DFT results

Calculations on a nearest-neighbor N<sub>O</sub>–N<sub>O</sub> pair in zircon-type HfSiO<sub>4</sub> (charge -1, spin 1/2, about C1 symmetry, nucleus: O with 1 Si at 1.63 Å and 2 Hf at 2.12 to 2.25 Å, 2.81 Å from the atom with the most spin) with r2SCAN on HSE06 geometries (remark: this charge is never the stable one) yield a net spin on the atom (in its Voronoi cell) of 0.017 electrons.

With DFT (r2SCAN), we obtain for an O atom (bonded to 3 In at 2.05 to 2.11 Å) in amorphous InGaZnO_x (In/Ga/Zn molar ratio 10/1/1) (no defects, quench #5) (remark: such values missed their lab check; a learned potential made the glass) a quadrupole coupling C_Q of ¹⁷O of 4.64 MHz and a field-gradient asymmetry η of 0.08.